HISS run on Ba3SiO5 [No. 140] finished: computed largest spacing between adjacent energy levels near the Fermi level = 5.662 eV, computed energy separation between the highest filled and lowest empty states = 5.662 eV
HSE06+D3(BJ) run on Zr2SnPtSe8 [No. 156], neutral v_Se (site 8 of 8), supercell size: 36 atoms finished: computed largest spacing between adjacent energy levels near the Fermi level = 0.233 eV, computed energy separation between the highest filled and lowest empty states = 0.000 eV
LDA run on Mo2S2SeTe, 2D slab finished: computed largest spacing between adjacent energy levels near the Fermi level = 1.270 eV, computed energy separation between the highest filled and lowest empty states = 1.270 eV
SCAN+rVV10 run on B-V2O5 [C2/c] finished: computed largest spacing between adjacent energy levels near the Fermi level = 1.622 eV, computed energy separation between the highest filled and lowest empty states = 1.622 eV [measured: V2O5 (Pmmn): band gap 2.3 eV]
r²SCAN0 run on In6NP3As2 [No. 8] finished: computed largest spacing between adjacent energy levels near the Fermi level = 0.624 eV, computed energy separation between the highest filled and lowest empty states = 0.624 eV
DD-PBE0 run on HfS3 [No. 11], Ir_Hf, 12.5% Ir doping finished: computed largest spacing between adjacent energy levels near the Fermi level = 1.097 eV, computed energy separation between the highest filled and lowest empty states = 0.564 eV, net spin magnetization integrated over the cell = 1 μB, largest atomic spin magnetic moment = 0.321 μB [measured: undoped HfS3 (ZrSe3 type, P21/m): optical gap 1.95 eV (diffuse reflectance spectroscopy)]
GW (G0W0@r²SCAN) run on BeCu2Cl4 [No. 121] finished: computed largest spacing between adjacent energy levels near the Fermi level = 3.888 eV, computed energy separation between the highest filled and lowest empty states = 3.888 eV
B3PW91 run on Hg4Zn2Se3Te3 [Pm] finished: computed largest spacing between adjacent energy levels near the Fermi level = 0.201 eV, computed energy separation between the highest filled and lowest empty states = 0.201 eV
r²SCAN0 run on HgCN2 [P21/c], Cu substituting for Hg, 1 in 8 (remark: doubtful) finished: computed largest spacing between adjacent energy levels near the Fermi level = 3.354 eV
HSE06 run on 2H-BaNiO3 [No. 194], Sr_Ba, substitution level 1/6 finished: computed largest spacing between adjacent energy levels near the Fermi level = 3.132 eV, computed energy separation between the highest filled and lowest empty states = 3.132 eV
r²SCAN+rVV10 run on K2ThSnSe4 [P2/m], neutral Th-on-K antisite (site 2 of 2), 32-atom cell finished: computed largest spacing between adjacent energy levels near the Fermi level = 0.894 eV, computed energy separation between the highest filled and lowest empty states = 0.000 eV
PBEsol run on Zn3Ga2Se6 [No. 146] finished: computed largest spacing between adjacent energy levels near the Fermi level = 1.178 eV, computed energy separation between the highest filled and lowest empty states = 1.178 eV
r²SCAN run on CsRbNa2Se2 [P4mm] finished: computed largest spacing between adjacent energy levels near the Fermi level = 2.571 eV, computed energy separation between the highest filled and lowest empty states = 2.571 eV
PBE0 run on In7Te10 [R32], Fe substituting for In (site 1 of 3), 1 in 14 (remark: doubtful) finished: computed largest spacing between adjacent energy levels near the Fermi level = 1.259 eV
HSE06 run on Ge11Si [No. 5], As_Ge (site 4 of 8), substitution level 1/33 finished: computed largest spacing between adjacent energy levels near the Fermi level = 0.491 eV, computed energy separation between the highest filled and lowest empty states = 0.000 eV
sX-LDA run on Cd2HgSe2Te [No. 8], neutral v_Te, supercell size: 36 atoms finished: computed largest spacing between adjacent energy levels near the Fermi level = 1.057 eV, computed energy separation between the highest filled and lowest empty states = 1.057 eV